Simulation summary

- C<sub>2</sub>H<sub>7</sub>N<sub>3</sub>S (#14): r2SCAN+rVV10 shifted to the HSE06 gap n at 589 nm along the indicatrix axis 64° from the crystallographic c axis 1.65, refractive index at 589 nm for light polarized along b 1.86, n(589 nm) at 26° from the a axis 1.91